{"compound": "rhombohedral KPrS2", "space_group": "R-3m", "system": "-0.8% isotropic strain within the (0001) plane", "method": "vdW-DF2", "remark": "doubtful: the cells may be in different spin or electronic states, so their differences needn't come from the stated change", "DOS near EF (about ±0.2 eV) [states/eV per atom]": 1.082, "mean magnitude of the group velocity on the Fermi surface [10⁵ m/s]": 0.712}
{"compound": "MAX-phase V2GaC", "system": "+2% isotropic strain within the (0001) plane", "method": "r2SCAN", "DOS near EF (about ±0.2 eV) [states/eV per atom]": 0.568, "E_strain [meV atom⁻¹]": 9.200, "half-trace of the in-plane stress tensor (compression negative) [GPa]": 6.224}